compound & system & theory & remark & result \\
\hline
Nb_Ti substitutional defect at the 180° DW on (100) in tetragonal PbTiO3 & a and b constrained to SrTiO3 substrate values, total defect charge q = +1, defect at x, y, z = (0.5, 0.5, 0.5) in the non-polar parent phase cell, one per 145 Å² of wall area, no bowing or kinks during wall motion & r²SCAN+rVV10 & not checked against measurements; uncorrected for its images' field, which can attract the wall & Ea for the wall step through the defect, easier direction 0.733 eV; activation energy of the single wall step that crosses the defect, taken in the harder direction 0.733 eV; overall energy barrier for the domain wall to pass the defect, easier direction 0.787 eV; overall migration barrier of the domain wall past the defect in the harder direction 0.787 eV \\
gas-phase reaction ReCl5 → ReCl4 + Cl & - & a collision-limit estimate on ωB97M-V//PBE0-D3(BJ) & not checked against measurements; a ground state's spin is unsure & upper bound on log10(k∞/s⁻¹) at 200 °C -10.0; upper bound on log10(k∞/s⁻¹) at 300 °C -5.3; upper bound on log10(k∞/s⁻¹) at 400 °C -2.0 \\
isolated neutral Sc–Tl atom pair & lowest electronic state found, relative to the separated-atom limit & scalar-relativistic ωB97M-V & not checked against measurements & two-body interaction energy at 0.3 Å separation 9612.7 eV; two-body interaction energy at 0.35 Å separation 6454.9 eV; two-body interaction energy at 0.4 Å separation 4441.0 eV; two-body interaction energy at 0.45 Å separation 3140.3 eV; two-body interaction energy at 0.5 Å separation 2287.5 eV; two-body interaction energy at 0.6 Å separation 1291.2 eV \\
CO2 on Si-terminated tetragonal WSi2(112) & - & optB88-vdW//rev-vdW-DF2 & the same calculation in rev-vdW-DF2 missed its lab check on binding energies & adsorption Gibbs free energy ΔG_ads(T, p) at T = 200 °C and p = 10 Pa, harmonic approximation 0.25 eV; adsorption Gibbs free energy ΔG_ads(T, p) at T = 300 °C and p = 10 Pa, harmonic approximation 0.50 eV; adsorption Gibbs free energy ΔG_ads(T, p) at T = 400 °C and p = 10 Pa, harmonic approximation 0.75 eV \\
amorphous Ta2O5 with 4.7 OH per 100 Å² of surface & reaction O-H* + Ru(EtCp)(dmpd) → O-Ru(EtCp)* + Hdmpd (Ru(EtCp)(dmpd) = (2,4-dimethylpentadienyl)(ethylcyclopentadienyl)ruthenium), cell footprint 1.27 nm² & r²SCAN+rVV10 & this method missed its lab check on barriers; a lower path may exist; one patch of a glass that a learned potential made; the saddle may be that of another motion; the slab has a lower form & ΔE‡ (from the adsorbed state) 0.70 eV; ETS relative to the separated reactants -0.77 eV \\
amorphous InGaZnO4 of low density (4.75 g/cm³) & In atom (neighbours O at 2.12, 2.15, 2.17, 2.20 and 2.23 Å; nearest metal Zn at 3.17 Å; 4.34 Å from the defect) at interstitial H (charge 0; as H on metal; nearest metals Zn at 1.7 Å, Ga at 2.0 Å, Zn at 3.3 Å, Zn at 3.7 Å and In at 3.7 Å) & LAK on r²SCAN geometries & a learned potential made the glass; the structure isn't a minimum in HSE06; the isotropic part lacks core polarization; this form is never the stable one in HSE06 & isotropic ¹¹⁵In HFCC -52.1 MHz; ¹¹⁵In HFCC (smallest-magnitude principal component) -51.3 MHz; second-strongest principal hyperfine coupling to the indium-115 nucleus -52.4 MHz; principal value of A(¹¹⁵In) with the largest magnitude -52.6 MHz \\
gaseous Rh(OAc)⁺ & doublet, cation of: (acetato)rhodium & ωB97X-D3(BJ) & - & Hirshfeld charge of the rhodium atom 0.88 e; Hirshfeld charge on the acetato ligand 0.13 e; Hirshfeld spin population on the Rh atom 0.99; Hirshfeld spin population on the acetato ligand 0.01 \\
cleavage of the Si–O bond in Si(OH)3-OH by aqueous HF2⁻ & 3 additional explicit H₂O, etchant at 1 mol L⁻¹, associative reaction path & r²SCAN-D4/SMD//B3LYP-D4 & this method missed its lab check & ΔG of the product complex vs. separated reactants (25 °C) -11.9 kJ/mol \\
Mo-decorated (21-31) twin boundary of hcp-Ru & solute coverage of 1.07 nm⁻² & DFT-PBEsol & the same calculation in r2SCAN missed its lab check & E_seg at the most stable site (reference: most stable site in bulk Ru, negative = bound) -0.33 eV \\
gas-phase reaction LaCp2Me → LaCp2 + Me & - & ωB97M(2)//PBE0-D3(BJ) & not checked against measurements & bond-breaking enthalpy at 298 K 262.4 kJ/mol \\
gas-phase reaction Cu(hfac)(CNMe) → Cu(hfac) + CNMe & CNMe: methyl isocyanide, hfac: hexafluoroacetylacetonato & ωB97M(2)//PBE0-D3(BJ) & this method missed its lab check & bond-breaking enthalpy at 298 K 208.4 kJ/mol \\
amorphous SiO2 with 4.1 OH per 100 Å² of surface & reaction MoF6 → MoF5* + F* at a full inhibitor layer of bis(dimethylamino)dimethylsilane (bound by SiMe2(NMe2)2 + H* → SiC4H12N* + C2H7N; 2.1 per nm²), 1.45 nm² supercell, gas pressure 10 Pa & transition-state theory on rev-vdW-DF2//r²SCAN+rVV10 & not checked against measurements; a product has no bond to the surface, and might desorb; one patch of a glass that a learned potential made; the product can fall back, so it assumes a further step that takes 1 s; the slab has a lower form; with estimated vibrations & log10 of the net rate per site in s⁻¹ at 250 °C, ignoring competing reactions -14.4; log10 of the net rate per site in s⁻¹ at 400 °C, ignoring competing reactions -11.3; log10 of the net rate per site in s⁻¹ at 550 °C, ignoring competing reactions -10.0 \\